Calculated properties

At the r²SCAN+rVV10 level, P2-type K$_{2}$Mg$_{2}$TeO$_{6}$ shows a ΔH$_{f}$ of -2.14 eV/atom.
According to r²SCAN+rVV10, Ta3Ni5Ga6 (P3m1) (no spin) has a ΔH$_{f}$ of -0.36 eV/atom.
At the r²SCAN+rVV10 level, Ba$_{2}$P (Fd$\bar{3}$m) shows a ΔH$_{f}$ of -1.02 eV/atom.
At the r2SCAN level, Ni(OH)$_{3}$·H$_{2}$O (Pc) shows a ΔH$_{f}$ of -1.00 eV/atom.
According to r2SCAN, LiBaAs (P$\bar{6}$m2) has a ΔH$_{f}$ of -1.14 eV/atom.
At the PBE level, RbAuS (Cmcm) shows a ΔH$_{f}$ of -0.78 eV/atom.
At the PBE level, CrMoCl$_{6}$ (P$\bar{3}$1m) shows a ΔH$_{f}$ of -1.05 eV/atom.
At the r²SCAN+rVV10 level, Sn$_{2}$GeBr$_{5}$ (P$\bar{3}$m1) shows a ΔH$_{f}$ of -0.68 eV/atom.
At the r2SCAN level, HfCo$_{4}$Si$_{2}$ (P4$_{2}$/mnm) shows a ΔH$_{f}$ of -0.45 eV/atom.
According to rev-vdW-DF2, NbTe$_{3}$ (Cmcm) has a ΔH$_{f}$ of -0.37 eV/atom.
According to r2SCAN, Tl$_{2}$BiF$_{5}$ (P2$_{1}$/m) has a ΔH$_{f}$ of -2.25 eV/atom.
At the r2SCAN level, Ta$_{2}$CoNi$_{2}$ (I4/mmm) shows a ΔH$_{f}$ of -0.26 eV/atom.